Calculated properties

When MoPd4Pt4 (I4/mmm) is calculated with r²SCAN, the main component Vzz of the EFG tensor at Mo is -3.84 ×10²¹ V/m², the asymmetry parameter of the electric field gradient at Mo is 0.00, the Mo quadrupolar coupling magnitude is 2.04 MHz, the highest pure quadrupole resonance frequency of molybdenum is 0.613 MHz, the main component Vzz of the EFG tensor at Pd is 4.77 ×10²¹ V/m² and the asymmetry parameter of the electric field gradient at Pd is 0.35.